Calculated properties

crystal & system & theory & remark & average O 1s XPS binding-energy shift (initial-state approximation, referenced to the same atoms without the defect) [eV] \\
\hline
low-density amorphous InGaZnO₄ (5.24 g/cm³) & 10 non-hydroxyl O atoms (those within 4 Å of the defect) at interstitial H (charge -1; as a hydroxyl; nearest metals Ga at 2.5 Å, In at 2.6 Å, In at 2.9 Å, Ga at 2.9 Å and In at 3.0 Å) & r2SCAN & not checked against measurements; a learned potential made the glass; metals trap two of the electrons, and in HSE06 such forms are almost never as stable as charge +1; includes a lasting rearrangement of the glass; without the cell's charged background, about 0.2 eV higher per unit of positive charge & -0.08 \\